Computed values

We ran r²SCAN on the (001) face of monoclinic CaGa<sub>2</sub>O<sub>4</sub> (calcium gallate) (space group No. 14) (2 O termination above O, O, Ga, Ga, CaGa and Ga) and found that its surface energy per unit area is 1.47 J/m^2.

When the (110) face of monoclinic Y<sub>2</sub>CrO<sub>6</sub> (space group No. 15) (O (out of 4 O) termination above O, Cr, O, 3 O (out of 4 O) and Y) is calculated with r²SCAN, the surface energy per unit area is 0.60 J/m^2.

When the (100) face of cubic CsNa<sub>2</sub>Si<sub>17</sub> (space group No. 227) (a half-occupied layer of Na termination above 2 Si) is calculated with r²SCAN, the surface energy per unit area is 0.87 J/m^2.

We ran r²SCAN on the (100) surface of Yb2MgSi2 (space group P4/mbm) (ending in half a plane of Mg over Si) and found that its surface energy per unit area is 1.39 J/m^2.

We ran r²SCAN on the (110) face of tetragonal Ta<sub>4</sub>VMn<sub>5</sub> (space group No. 123) (Ta<sub>4</sub>VMn<sub>5</sub> termination above Ta<sub>4</sub>VMn<sub>5</sub>) and found that its surface energy per unit area is 2.67 J/m^2.

When the (110) surface of Al(OH)2Br·2H2O (space group C2/c) (ending in H over Br) is calculated with r2SCAN+rVV10, the surface energy per unit area is 0.22 J/m^2.

When the (100) face of zinc-blende beryllium telluride (a half-occupied layer of Be termination above Te) is calculated with r²SCAN, the surface energy per unit area is 0.76 J/m^2.

We ran r²SCAN on the (010) face of orthorhombic PuCoAl (space group No. 38) (Pu termination above Co) and found that its surface energy per unit area is 1.41 J/m^2.

We ran r²SCAN on the (10-1) face of layered perovskite calcium pyroniobate (space group No. 4) (O termination above O and Ca) and found that its surface energy per unit area is 1.18 J/m^2.

We ran r²SCAN on the (110) face of orthorhombic Al<sub>2</sub>GeO<sub>5</sub> (space group No. 63) (2 O termination above O) and found that its surface energy per unit area is 1.12 J/m^2.

When the (100) face of orthorhombic TbNiAl<sub>2</sub> (space group No. 63) (TbNiAl<sub>2</sub> termination above TbNiAl<sub>2</sub>) is calculated with r²SCAN, the surface energy per unit area is 1.79 J/m^2.

When the (01-11) face of trigonal Co<sub>2</sub>GaGe<sub>2</sub> (space group No. 164) (Ge termination above Co) is calculated with r²SCAN, the surface energy per unit area is 1.25 J/m^2.

When the (10-11) face of rhombohedral RbYbS<sub>2</sub> (space group No. 166) (a half-occupied layer of S termination above a half-occupied layer of Yb, a half-occupied layer of S and Rb) is calculated with r2SCAN+rVV10, the surface energy per unit area is 0.71 J/m^2.

We ran r2SCAN+rVV10 on the (010) face of orthorhombic GeO (germanium monoxide) (space group No. 29) (Ge termination above O) and found that its surface energy per unit area is 0.19 J/m^2.

When the (001) surface of TiNbSbO6 (space group P-1) (ending in half a plane of Sb over 2 O) is calculated with r²SCAN, the surface energy per unit area is 0.47 J/m^2.

When the (001) face of monoclinic PdGeSeS<sub>2</sub> (space group No. 12) (S termination above Ge) is calculated with r2SCAN+rVV10, the surface energy per unit area is 0.16 J/m^2.